Calculated properties

Task: estimate the TM result for the (112̄0) facet of Y₂PdSe (R3̄m, No. 166) (thickness t = 3.9 Å).
Answer: electronic DOS in a window of about ±0.2 eV centered on the Fermi energy 0.584 states/eV per atom

Task: estimate the GAM result for a film, in (010) orientation, of Ti₃Ir₂NiIn₂Al (thickness: approx. 13 Å, indexing: ordered cell, substitution: Ga for outermost In).
Answer: electronic DOS in a window of about ±0.2 eV centered on the Fermi energy 0.810 states/eV per atom

Task: estimate the HSE result for Ni₂Cu₃Al₃ (P6̄2m, No. 189).
Answer: electronic DOS in a window of about ±0.2 eV centered on the Fermi energy 0.224 states/eV per atom

Task: estimate the GGA-PBEsol result for the (100) facet of SnSeTe (C2/m, No. 12) (thickness t = 5.8 Å).
Answer: electronic DOS in a window of about ±0.2 eV centered on the Fermi energy 0.246 states/eV per atom

Q: What does HSE06+D3(BJ) give for a sheet of ZrTaSnSe6 (Cm) (1 layer)?
A: The electronic DOS in a window of about ±0.2 eV centered on the Fermi energy is 0.196 states/eV per atom.

Task: estimate the HISS result for the (101) facet of Mn₃B₂ (P4/mbm, No. 127) (thickness t = 6.4 Å).
Answer: electronic DOS in a window of about ±0.2 eV centered on the Fermi energy 0.231 states/eV per atom, spin polarisation near the Fermi level -2.43 % and maximum atom-resolved spin moment 3.842 μ_B

Task: estimate the OFR2 result for the (110) facet of Pd₈Cu (I4/mmm, No. 139) (thickness t = 17.3 Å).
Answer: electronic DOS in a window of about ±0.2 eV centered on the Fermi energy 1.646 states/eV per atom

Task: estimate the r2SCAN+rVV10 result for the (110) facet of Co₃Pt₄Cu (P4/mmm, No. 123) (thickness t = 5.7 Å).
Answer: electronic DOS in a window of about ±0.2 eV centered on the Fermi energy 0.750 states/eV per atom, spin polarisation near the Fermi level -54.81 % and maximum atom-resolved spin moment 2.298 μ_B

Task: estimate the HSE result for the (110) facet of Ti₂WRh (P4/mmm, No. 123) (thickness t = 6.6 Å).
Answer: electronic DOS in a window of about ±0.2 eV centered on the Fermi energy 0.929 states/eV per atom

Task: estimate the r²SCAN result for the (101̄0) facet of HfN (hafnium(III) nitride) (P6₃/mmc, No. 194) (thickness t = 8.1 Å).
Answer: electronic DOS in a window of about ±0.2 eV centered on the Fermi energy 0.320 states/eV per atom

Task: estimate the GGA-PBEsol result for Fe₂Co₂Ge (R3̄m, No. 166).
Answer: electronic DOS in a window of about ±0.2 eV centered on the Fermi energy 0.697 states/eV per atom, spin polarisation near the Fermi level -35.72 %, G_H 90.69 GPa, E_Hill 237.5 GPa, single-crystal elastic constant C11 378.2 GPa and single-crystal elastic constant C12 147.7 GPa

Task: estimate the HSE result for the (112̄0) facet of AuCu₃Sn₂Bi₂ (P3m1, No. 156) (thickness t = 8.6 Å).
Answer: electronic DOS in a window of about ±0.2 eV centered on the Fermi energy 0.369 states/eV per atom

Q: What does HSE give for the (001) surface of HfCrAl4 (Pmma) (6.6 Å film)?
A: The electronic DOS in a window of about ±0.2 eV centered on the Fermi energy is 0.300 states/eV per atom and the maximum atom-resolved spin moment is 3.642 μ_B.

Q: What does HSE give for the (101̄0) facet of GdAuSn (P6₃mc, No. 186) (thickness t = 12.1 Å)?
A: The electronic DOS in a window of about ±0.2 eV centered on the Fermi energy is 0.347 states/eV per atom, the spin polarisation near the Fermi level is 20.23 % and the maximum atom-resolved spin moment is 7.212 μ_B.

Task: estimate the DFT-LDA result for the (112̄0) facet of Y₂SnC (R3̄m, No. 166) (thickness t = 3.6 Å).
Answer: electronic DOS in a window of about ±0.2 eV centered on the Fermi energy 0.435 states/eV per atom

Q: What does r2SCAN+SOC give for the (100) facet of WRu₃ (I4/mmm, No. 139) (thickness t = 9.5 Å)?
A: The electronic DOS in a window of about ±0.2 eV centered on the Fermi energy is 0.937 states/eV per atom.

Task: estimate the HISS result for Pd2Au2Cu (C2/m).
Answer: electronic DOS in a window of about ±0.2 eV centered on the Fermi energy 0.203 states/eV per atom

Q: What does HSE give for the (110) facet of Ta₂Mo (I4/mmm, No. 139) (thickness t = 4.5 Å) (remark: doubtful)?
A: The electronic DOS in a window of about ±0.2 eV centered on the Fermi energy is 0.778 states/eV per atom.

Q: What does r²SCAN give for a (001) film of Pd6NiAl2 (about 12 Å thick ({110} on the underlying tetragonal axes))?
A: The electronic DOS in a window of about ±0.2 eV centered on the Fermi energy is 0.567 states/eV per atom.

Task: estimate the r2SCAN+SOC result for the (110) facet of YPtPdIn (F4̄3m, No. 216) (thickness t = 7.1 Å).
Answer: electronic DOS in a window of about ±0.2 eV centered on the Fermi energy 0.554 states/eV per atom

Q: What does r2SCAN+SOC give for the (112̄0) facet of ScCuIn (P6₃/mmc, No. 194) (thickness t = 4.5 Å)?
A: The electronic DOS in a window of about ±0.2 eV centered on the Fermi energy is 0.981 states/eV per atom.

Q: What does r²SCAN give for the (100) facet of VCo₃Ni₄ (I4/mmm, No. 139) (thickness t = 6.9 Å) (remark: doubtful)?
A: The electronic DOS in a window of about ±0.2 eV centered on the Fermi energy is 0.888 states/eV per atom, the spin polarisation near the Fermi level is -46.51 % and the maximum atom-resolved spin moment is 2.151 μ_B.

Q: What does optB86b-vdW give for La₃Ru₂Cu₄ (C2/m, No. 12)?
A: The electronic DOS in a window of about ±0.2 eV centered on the Fermi energy is 0.641 states/eV per atom.

Q: What does HSEsol give for the (001) facet of UTcC₂ (Pnma, No. 62) (thickness t = 5.5 Å)?
A: The electronic DOS in a window of about ±0.2 eV centered on the Fermi energy is 0.538 states/eV per atom.

Q: What does vdW-DF-C09 give for a film, in (100) orientation, of Y₂Ni₂Sn (thickness: approx. 7 Å, indexing: ordered cell, substitution: Cu for outermost Ni)?
A: The electronic DOS in a window of about ±0.2 eV centered on the Fermi energy is 0.611 states/eV per atom.

Q: What does BEEF-vdW give for the (001) surface of Ni6AuZn5 (P2/m) (6.2 Å film)?
A: The electronic DOS in a window of about ±0.2 eV centered on the Fermi energy is 0.753 states/eV per atom.

Q: What does GGA-PBEsol give for the (001) facet of NbIr (P2₁/m, No. 11) (thickness t = 9.8 Å)?
A: The electronic DOS in a window of about ±0.2 eV centered on the Fermi energy is 0.806 states/eV per atom.

Task: estimate the GGA-PBEsol result for the (110) facet of ScAu₂Zn (Fm3̄m, No. 225) (thickness t = 9.2 Å) (remark: doubtful).
Answer: electronic DOS in a window of about ±0.2 eV centered on the Fermi energy 0.559 states/eV per atom

Task: estimate the r²SCAN result for the (112̄0) facet of IrO₃ (iridium(VI) oxide) (R3̄c, No. 167) (thickness t = 7.2 Å).
Answer: electronic DOS in a window of about ±0.2 eV centered on the Fermi energy 0.492 states/eV per atom

Q: What does r²SCAN give for the (101) facet of SrY₄In₅ (P4/mmm, No. 123) (thickness t = 11.1 Å) (remark: doubtful)?
A: The electronic DOS in a window of about ±0.2 eV centered on the Fermi energy is 0.744 states/eV per atom.

Task: estimate the GGA-PBEsol result for a film, in (001) orientation, of Ta₂W₃ (approx. thickness: 8 Å, orientation: {100} (parent cubic basis), substitution: Mo for outermost W).
Answer: electronic DOS in a window of about ±0.2 eV centered on the Fermi energy 1.442 states/eV per atom

Task: estimate the MS1 result for SrRuIrGa₂ (I4̄m2, No. 119).
Answer: electronic DOS in a window of about ±0.2 eV centered on the Fermi energy 0.741 states/eV per atom